Compound	Case	Theory	Remark	Long-range E_m from the lowest-energy site in the +1 charge state [eV]
interstitial H in amorphous InGaZnO4 of low density (4.75 g/cm³)	168-atom sample no. 8	HSE06 (relaxed in HSE06)	a learned potential made the glass; the activation energy is too high, to judge by measurements	1.88